Compound & System & Theory & Remark & Result \\
\hline
Mo(NH)Br₄* decomposition to Mo(NH)Br₃* + Br* over Mo/N-terminated β-Mo₂N(001) & - & RPBE//rev-vdW-DF2 & - & Ea from the adsorbed reactant 0.25 eV \\
*MoF₆ → *MoF₅ + *F on NH*-precovered Mo(110), 5.3 NH* nm⁻² & in-plane cell area 1.12 nm² & r²SCAN+rVV10//rev-vdW-DF2 & the same calculation in rev-vdW-DF2 missed its lab check on clean surfaces' barriers; the layer rearranges into a higher form than its reference, and a lower one may exist; DFT didn't follow the whole path; the saddle is mainly another motion than the bond's breaking & Ea from the adsorbed reactant 0.00 eV \\
CH₃O(ads) → CH₃(ads) + O(ads) on Si-terminated RhSi(011) (MnP type, axes b < a < c) & - & rev-vdW-DF2 & this method missed its lab check & Ea from the adsorbed reactant 2.24 eV \\
CH₃N(CH₂)CCH₂* → CH₂CN(CH₂)CH₂* + H* on the Si-terminated NiSi₂(111) surface & - & r²SCAN+rVV10//rev-vdW-DF2 & the same calculation in rev-vdW-DF2 missed its lab check; the barrier may be too low, as DFT didn't follow the whole path & Ea from the adsorbed reactant 0.89 eV \\
the reaction Al(CH3)Cl2* → AlCl2* + CH3* on Al-terminated γ-TiAl(110) & - & optB88-vdW//rev-vdW-DF2 & the same calculation in rev-vdW-DF2 missed its lab check & Ea from the adsorbed reactant 0.39 eV; transition-state level on the energy profile, with the gas-phase reactant as zero -1.34 eV \\
the reaction cyclo[CCHCHCHCH]* → CHCHCHCHC* on Ir(111) & - & r²SCAN+rVV10//rev-vdW-DF2 & the same calculation in rev-vdW-DF2 missed its lab check & Ea from the adsorbed reactant 0.86 eV \\
CH₂CHCC* ⟶ CHCHCC* + H* at the Si-terminated (011) facet of PtSi (lattice constants b < a < c) & - & rev-vdW-DF2 & this method missed its lab check; the surface itself rearranges & Ea from the adsorbed reactant 1.08 eV \\
reaction Ru(acac)2(CO)2* → Ru(acac)2(CO)* + CO* on Al-terminated RuAl(100) precovered with 1.9 acac per nm² & 1.61 nm² cell, acac: acetylacetonate & r²SCAN+rVV10//rev-vdW-DF2 & the same calculation in rev-vdW-DF2 missed its lab check on clean surfaces' barriers; the barrier may be too high, as the path starts above the reactants' lowest state; the saddle has no imaginary mode on a rigid slab & Ea from the adsorbed reactant 1.50 eV \\
reaction Mo(C6H6)* → Mo* + C6H6* on Si-terminated hexagonal MoSi2(10-11) & - & r²SCAN+rVV10//rev-vdW-DF2 & the same calculation in rev-vdW-DF2 missed its lab check; the saddle has no imaginary mode on a rigid slab; a much lower path may exist; DFT didn't follow the whole path & Ea from the adsorbed reactant 2.96 eV \\
elementary step CH₃C(CH₂)O* → CH₃C(CH)O* + H* at the N/Ti-terminated (100) surface of TiN & - & r²SCAN+rVV10//rev-vdW-DF2 & the same calculation in rev-vdW-DF2 missed its lab check & Ea from the adsorbed reactant 1.34 eV \\
elementary step CH₃O* → CH₃* + O* at the Al/Sc-terminated (111) surface of Al₃Sc & - & r²SCAN+rVV10//rev-vdW-DF2 & the same calculation in rev-vdW-DF2 missed its lab check & Ea from the adsorbed reactant 1.04 eV \\
the reaction Rh(hfac)(CO)* → Rh(CO)* + hfac* on Rh(211) & hfac: hexafluoroacetylacetonate & rev-vdW-DF2 & this method missed its lab check & Ea from the adsorbed reactant 0.83 eV \\
CHOH* ⟶ COH* + H* at the Ni-terminated (100) facet of δ-phase Ni₂Si (lattice constants b < a < c) & - & RPBE//rev-vdW-DF2 & - & Ea from the adsorbed reactant 0.73 eV \\
CH₂C(CH₂)NCCH₂(a) → CH₂C(CH₂)N(a) + CH₂C(a), θ-CuAl₂(001), Al termination & - & optB88-vdW//rev-vdW-DF2 & the same calculation in rev-vdW-DF2 missed its lab check; the surface itself rearranges & Ea from the adsorbed reactant 1.08 eV \\
the reaction CH3C(O)2CHC(CH)O* → CH3C(O)2CHC(C)O* + H* on Ru(10-11) & - & rev-vdW-DF2 & this method missed its lab check & Ea from the adsorbed reactant 0.46 eV \\
reaction Ru(dmbd)(CO)2* → Ru(CO)2* + dmbd* on Ru/Si-terminated CsCl-type RuSi(110) & dmbd: 2,3-dimethylbutadiene & rev-vdW-DF2 & this method missed its lab check; the saddle has no imaginary mode on a rigid slab & Ea from the adsorbed reactant 1.10 eV \\
CHCHCCHO(a) → CHCHCCH(a) + O(a) on the Cu(111) facet & - & optB88-vdW//rev-vdW-DF2 & the same calculation in rev-vdW-DF2 missed its lab check & Ea from the adsorbed reactant 1.92 eV \\
reaction Si2* → 2 Si* on Si-terminated IrSi(011) (axes b < a < c) & - & rev-vdW-DF2 & this method missed its lab check & Ea from the adsorbed reactant 0.17 eV \\
the reaction TaNI2* → TaI2* + N* on N-terminated ε-TaN(10-11) & - & optB88-vdW//rev-vdW-DF2 & the same calculation in rev-vdW-DF2 missed its lab check & Ea from the adsorbed reactant 1.50 eV \\
elementary step CH₃OH* → CH₂OH* + H* at the Al/Ni-terminated (110) surface of NiAl & - & r²SCAN+rVV10//rev-vdW-DF2 & the same calculation in rev-vdW-DF2 missed its lab check & Ea from the adsorbed reactant 1.33 eV; transition-state level on the energy profile, with the gas-phase reactant as zero 0.52 eV \\
the reaction SiH2CH3* → SiHCH3* + H* on Co/Si-terminated CoSi(100) & - & rev-vdW-DF2 & this method missed its lab check & Ea from the adsorbed reactant 0.13 eV \\